DFT results

C16H18Cl2O2Sn (P-1); r2SCAN+rVV10; V/N 10.6 Å³ per atom
ZnNiCrO(PO4)2 (Pnma); r2SCAN+U; V/N 11.2 Å³ per atom
Na3Ti2VO6 (P-1); r2SCAN+U; V/N 10.8 Å³ per atom
Sr2LaSi4 (Immm); r²SCAN; V/N 24.8 Å³ per atom